{"formula": "K2TaI2Br4", "sg": "P-1", "xc": "r²SCAN+rVV10", "electron effective mass [m_e]": 2.40}
{"formula": "trigonal MnInB₂F₈", "sg": "P-3m1, No. 164", "xc": "r²SCAN+U", "electron effective mass [m_e]": 1.80}
{"formula": "monoclinic BeLi₄H₆", "sg": "Cc, No. 9", "xc": "DFT (r2SCAN)", "electron effective mass [m_e]": 1.40}
{"formula": "hilgardite-type Eu₂B₅O₉Br", "xc": "DFT (r2SCAN)", "electron effective mass [m_e]": 0.64}
{"formula": "orthorhombic GeBr₃Cl", "sg": "Pmn2₁, No. 31", "xc": "r²SCAN+rVV10", "electron effective mass [m_e]": 2.20}
{"formula": "monoclinic RbHCl", "sg": "P2₁/c, No. 14", "xc": "r²SCAN+rVV10", "electron effective mass [m_e]": 0.93}
{"formula": "orthorhombic WNiRb₂S₄", "sg": "Fddd, No. 70", "xc": "r²SCAN+rVV10", "electron effective mass [m_e]": 1.80}
{"formula": "monoclinic InAu₂FeO₆", "sg": "C2/c, No. 15", "xc": "r²SCAN+U", "electron effective mass [m_e]": 1.50}
{"formula": "TlLu2F7", "sg": "Cmmm", "xc": "DFT (r2SCAN)", "electron effective mass [m_e]": 1.00}
{"formula": "K3ThF7", "sg": "Cm", "xc": "DFT (r2SCAN)", "electron effective mass [m_e]": 0.75}
{"formula": "K3ScV2O8", "sg": "P-3m1", "xc": "DFT (r2SCAN)", "electron effective mass [m_e]": 1.60}
{"formula": "monoclinic Pb₂As₃O₆Br", "sg": "P2₁/m, No. 11", "xc": "DFT (r2SCAN)", "electron effective mass [m_e]": 1.00}
{"formula": "triclinic C₇H₁₀N₂O₂", "sg": "P-1, No. 2", "xc": "r²SCAN+rVV10", "electron effective mass [m_e]": 20.00}
{"formula": "orthorhombic CrMgO₃", "sg": "Pnma, No. 62", "xc": "r²SCAN+U", "electron effective mass [m_e]": 3.20}
{"formula": "rhombohedral CuLaPCl", "sg": "R-3m, No. 166", "xc": "r²SCAN+rVV10", "electron effective mass [m_e]": 0.80}
{"formula": "orthorhombic silicon disulfide", "sg": "Pna2₁, No. 33", "xc": "DFT (r2SCAN)", "electron effective mass [m_e]": 1.10}
{"formula": "monoclinic trichloroethane", "sg": "P2₁/c, No. 14", "xc": "r²SCAN+rVV10", "electron effective mass [m_e]": 1.20}
{"formula": "monoclinic Ti₂ZrSr₃O₉", "sg": "C2/m, No. 12", "xc": "DFT (r2SCAN)", "electron effective mass [m_e]": 0.80}
{"formula": "monoclinic ordered Cs₁.₅K₀.₅AuSb", "sg": "Pm, No. 6", "xc": "r²SCAN+rVV10", "electron effective mass [m_e]": 0.54}
{"formula": "weberite-type NbNd₃O₇", "sg": "Pnma, No. 62", "xc": "DFT (r2SCAN)", "electron effective mass [m_e]": 2.70}
{"formula": "monoclinic vanadium pentoxide", "sg": "C2/m, No. 12", "xc": "DFT (r2SCAN)", "electron effective mass [m_e]": 2.80}
{"formula": "triclinic Ta₃Y₇O₁₈", "sg": "P-1, No. 2", "xc": "DFT (r2SCAN)", "electron effective mass [m_e]": 1.90}
{"formula": "triclinic MnCuNa₂Cl₆", "sg": "P1, No. 1", "xc": "r²SCAN+U", "electron effective mass [m_e]": 16.00}
{"formula": "hydrohalite (NaCl·2H₂O)", "xc": "r²SCAN+rVV10", "electron effective mass [m_e]": 0.48}